Computed values

Formula & Symmetry & Case & Theory & Remark & Average in-plane stress (tensile positive) [GPa] \\
\hline
Mg4SnGeSi2O12 & P1 & +2% biaxial strain in the (100) plane & rigid-ion Morse (force field) & doubtful: it relaxed to a cell whose proportions differ from the given one's by over 8% & 1.787 \\